Ta2Nb5W5 (space group #12) by r²SCAN → enthalpy of formation 0.0 eV atom⁻¹
shandite-type Ni3Tl2S2 by r2SCAN+rVV10 → enthalpy of formation -0.3 eV atom⁻¹
orthorhombic TbVO3 by r2SCAN+U → enthalpy of formation -3.3 eV atom⁻¹
Gd2HgO4 (space group C2/m) by r²SCAN → enthalpy of formation -2.8 eV atom⁻¹
Ba3Hg4Pb7 (space group #12) by r²SCAN → enthalpy of formation -0.4 eV atom⁻¹
Pr2(CN2)3 (space group #12) by r2SCAN+rVV10 → enthalpy of formation -0.9 eV atom⁻¹
Lu2ZrO5 (space group Cmcm) by r²SCAN → enthalpy of formation -3.8 eV atom⁻¹
RbAgSn (space group I4/mmm) by r²SCAN → enthalpy of formation -0.2 eV atom⁻¹
monoclinic ZrO2 (space group P21/c) by HSE → enthalpy of formation -3.6 eV atom⁻¹; vs measured: formation enthalpy = -3.7915 eV/atom (baddeleyite, 298.15 K)
CuFeO3 (space group #62) by r2SCAN+U → enthalpy of formation -1.0 eV atom⁻¹
MnFe4Ga (space group #164) by r²SCAN → enthalpy of formation -0.1 eV atom⁻¹
BaHf4N6 (space group #63) by r2SCAN+rVV10 → enthalpy of formation -1.8 eV atom⁻¹
Ti3NbC4 (space group #166) by r²SCAN → enthalpy of formation -0.9 eV atom⁻¹
Au2Sb3 (space group #194) by r2SCAN+D4 → enthalpy of formation 0.0 eV atom⁻¹
trigonal Mg3Bi2 by r²SCAN → enthalpy of formation -0.3 eV atom⁻¹; vs measured: formation enthalpy = -36.5 kcal/mol
Sr5Cu2O8 (space group #139) by r2SCAN+U → enthalpy of formation -2.3 eV atom⁻¹
Sc7ZrN8 (space group Fm-3m) by r²SCAN → enthalpy of formation -2.2 eV atom⁻¹
zircon-type CaCrO4 by HSE → enthalpy of formation -2.2 eV atom⁻¹; vs measured: formation enthalpy = -1379.1 kJ/mol, or -2.3822 eV/atom (single crystal, 298 K)
D024 TiPt3 by r²SCAN → enthalpy of formation -0.9 eV atom⁻¹
ordered Ga0.75Al0.25N (space group #8) by r²SCAN → enthalpy of formation -0.9 eV atom⁻¹
Y6Ir5 (space group #71) by r2SCAN+rVV10 → enthalpy of formation -0.8 eV atom⁻¹
Y3AgAl3 (space group C2/m) by r²SCAN → enthalpy of formation -0.5 eV atom⁻¹
ordered HgTe0.75Se0.25 (space group #115) by r2SCAN+rVV10 → enthalpy of formation -0.2 eV atom⁻¹
SnSb3 (space group #166) by r²SCAN → enthalpy of formation 0.0 eV atom⁻¹